DFT results

Task: estimate the r2SCAN+rVV10 result for reconstructed α-cristobalite SiO2(101) bearing NH2, after adsorption of 4.9 HCl/nm² (1.63 nm² cell) (remark: the surface is metastable, as it has a lower form).
Answer: mean Bader charge of added Cl bonded to 1 Si -0.78 e and average Cl–Si distance for added Cl with 1 bonded Si neighbours 2.035 Å